{"compound": "tetragonal Cu3AlTe4", "space_group": "I-42m, #121", "system": "under uniaxial strain of -1% in the [001] direction", "method": "r²SCAN", "volume [Å³/atom]": 26}
{"compound": "rhombohedral Cr4Mo", "space_group": "R-3m, #166", "method": "RPA@r2SCAN", "formation energy [eV/atom]": 0.1}
{"compound": "tetragonal MnCoAl", "space_group": "I4mm, #107", "method": "PBEsol+SOC", "net magnetic moment [μB/atom]": 1.0}
{"compound": "orthorhombic SrHgSn2", "space_group": "Cmcm, #63", "method": "r²SCAN", "density [g/cm³]": 7.247, "mean distance to the nearest neighbour [Å]": 2.989, "lattice constant a [Å]": 4.664, "lattice constant b [Å]": 19.93, "lattice constant c [Å]": 5.181, "mean distance from the Hg site to its 5 nearest neighbours [Å]": 2.922}
{"compound": "monoclinic Cu2SiTe3", "space_group": "Cm, #8", "method": "PBEsol", "formation energy [eV/atom]": 0.0}
{"compound": "trigonal ZrSe2O6", "space_group": "P-3m1, #164", "method": "rev-vdW-DF2", "formation energy [eV/atom]": -1.8, "measured": "ZrSe2O6 (phase not stated): formation enthalpy -1609.5 kJ/mol (298.15 K, HF solution calorimetry)"}
{"compound": "rhombohedral GeTeF6", "space_group": "R-3, #148", "system": "at p = 15 GPa", "method": "mTASK", "remark": "doubtful", "mean electron effective mass [m_e]": 0.91}
{"compound": "rhombohedral Al6N5Sb", "space_group": "R3, #146", "method": "r²SCAN", "volume [Å³/atom]": 13}
{"compound": "monoclinic LuInCl2Br4", "space_group": "C2, #5", "method": "r2SCAN+D3(BJ)", "volume [Å³/atom]": 31}
{"compound": "orthorhombic Nb3V", "space_group": "Cmcm, #63", "system": "under uniaxial strain of -3% in the [001] direction", "method": "BEEF-vdW", "volume [Å³/atom]": 17}
{"compound": "K2SiAsP", "space_group": "Ima2", "system": "-2.4% uniaxial strain along [001]", "method": "HSE06", "lattice constant a [Å]": 6.247, "lattice constant b [Å]": 13.27, "lattice constant c [Å]": 6.811, "density [g/cm³]": 2.497, "mean distance to the nearest neighbour [Å]": 2.729, "shortest distance from As to its first shell of neighbours [Å]": 2.371}
{"compound": "monoclinic Ag2SnSbSe4", "space_group": "P2/m, #10", "system": "ε_biax = -2.4% in the (001) plane", "method": "r²SCAN", "density of states within about 0.2 eV of the Fermi level [states/eV per atom]": 0.196, "energy relative to the unstrained cell [meV/atom]": 7.531, "mean in-plane stress, positive in tension [GPa]": -2.207}